According to TASK, a BaBi3(111) slab in Pm-3m, cubic (11.7 Å thick film) has a mean density of states in a window of roughly ±0.2 eV centred on EF of 0.484 states/eV per atom.
According to SCAN, a Na2HgSe2(110) slab in I4/mmm, tetragonal (9.0 Å thick film) (remark: doubtful: it includes the strain energy of another functional's geometry) has a specific surface energy of 0.18 J/m².
According to HSE06+D3(BJ), arsenic incorporated on the carbon sublattice in Y2CBr2 in R-3m, rhombohedral (site fraction 1/7) has a calculated largest gap near EF of 1.486 eV and a calculated energy separation between the highest filled and lowest empty states of 0.000 eV.
According to DFT-HSE06, a neutral vacancy on the zirconium sublattice (6-fold site) in Zr10AlSnSb4 in C2, monoclinic (32-site supercell) has a mean density of states in a window of roughly ±0.4 eV centred on EF of 0.507 states/eV per atom.
According to DFT-HSE06, Au substituting for Pt in A15 Mo3Pt in Pm-3n (1 in 8) has a substitution energy of 1.27 eV.
According to PET-OMat-S (machine-learned potential), a neutral Zn vacancy (5-fold site) in Ca2Cu4Zn3Al in P-4m2 (30-atom cell, from the pure elements) has an energy of formation of 0.79 eV.
At the PET-OMat-S (machine-learned potential) level, a Co3Cu4(100) slab in I4mm, tetragonal (3.7 Å thick film) shows a specific surface energy of 1.99 J/m².
According to PET-OMAD-S (machine-learned potential), Na2LiRhH6 in Fm-3m, cubic has a formation enthalpy of -0.39 eV per atom.
At the DFT-HSE06 level, HfTi3As2P2 in P3m1, trigonal (remark: doubtful: it includes the strain energy of another functional's geometry) shows a formation enthalpy of -1.26 eV per atom.
At the TASK level, a (010) film of InBi (thickness ≈ 8 Å, indices referred to the ordered cell, Al substituted for the outermost In) (remark: doubtful: the run may have ended in a false, metastable or unconverged electronic or spin state) shows a mean density of states in a window of roughly ±0.2 eV centred on EF of 0.475 states/eV per atom.
According to PET-OMat-S (machine-learned potential), CdHg4STe4 in Imm2, orthorhombic (remark: without LO-TO splitting) has a highest Γ-point phonon frequency of 211 cm-1.
At the DFT-r2SCAN level, a Cr2Rh3Pt4(001) slab in C2/m, monoclinic (15.3 Å thick film) (remark: not the ground state; doubtful) shows a mean nearest-neighbor separation of 2.659 Å, a vertical distance between the film's topmost and bottommost nuclei of 14.38 Å and a shortest interatomic contact of 2.604 Å.
At the DFT-r2SCAN level, silicon incorporated on the aluminum sublattice (12-fold site) in Pd5Al6 in C2/m, monoclinic (site fraction 1/30) shows a mean density of states in a window of roughly ±0.4 eV centred on EF of 0.298 states/eV per atom.
According to HISS, ruthenium incorporated on the copper sublattice in stannite Cu2ZnSnSe4 (site fraction 1/8) has a calculated largest gap near EF of 0.567 eV, a calculated energy separation between the highest filled and lowest empty states of 0.567 eV, a net spin magnetic moment per cell of 3 Bohr magnetons and a highest spin moment of any atom of 2.145 Bohr magnetons. As measured, undoped Cu2ZnSnSe4 (kesterite, I-4) has a band gap of 1.05 eV (300 K, direct).
According to r²SCAN+SOC, a neutral ruthenium-on-zirconium antisite defect in ZrRuPdGa in I-4m2, tetragonal (32-atom supercell, referenced to the pure elements) has an energy of formation of 2.58 eV.
At the DFT-r2SCAN level, BaPt2As in I-42d shows a calculated bandgap energy of 0.00 eV.